Computed values

formula & symmetry & case & functional & remark & result \\
\hline
DyCuOTe & P4/nmm & - & HSE06 hybrid DFT & - & maximum spin magnetic moment on a single atom 4.917 μB \\
Cs$_{2}$MnCdBr$_{6}$ & P-3m1, No. 164 & superlattice with a 1 + 1 repeat & LDA+SOC & - & maximum spin magnetic moment on a single atom 4.338 μB; largest orbital moment magnitude on any atom 0.015 μB \\
Rb$_{2}$MnBr$_{4}$ & I4/mmm, No. 139 & - & DD-r2SCANH & not the ground state & maximum spin magnetic moment on a single atom 4.691 μB \\
EuLiTeH & P4/nmm, No. 129 & - & PBEsol0 & - & maximum spin magnetic moment on a single atom 6.805 μB \\
NaCuMnTeSe & P3m1 & 2 + 2 superlattice & BEEF-vdW & - & maximum spin magnetic moment on a single atom 4.245 μB \\
Cu$_{2}$AlFeS$_{4}$ & I-4, No. 82 & - & N12-SX & - & maximum spin magnetic moment on a single atom 3.625 μB \\
CsTmO$_{2}$ & R-3m, No. 166 & - & LDA+U+SOC & - & maximum spin magnetic moment on a single atom 1.758 μB; largest orbital moment magnitude on any atom 3.392 μB \\
zircon-type gadolinium arsenate & - & - & r2SCAN meta-GGA & - & maximum spin magnetic moment on a single atom 6.755 μB \\
SmBiO$_{2}$Br$_{2}$ & P4mm, No. 99 & superlattice with a 1 + 1 repeat & HSE06+D3(BJ) & - & maximum spin magnetic moment on a single atom 4.909 μB \\
ferrous chloride & - & two-dimensional crystal, bilayer, parallel stacking, Cl over Fe & HSEsol & doubtful: the run may have ended in a false, metastable or unconverged electronic or spin state & maximum spin magnetic moment on a single atom 3.658 μB \\
wolframite-type manganese molybdate & P2/c, No. 13 & - & DFT (PBEsol) & not the ground state & maximum spin magnetic moment on a single atom 4.151 μB \\
hexagonal Gd2O3 & P-3m1 & - & WC & - & maximum spin magnetic moment on a single atom 6.884 μB \\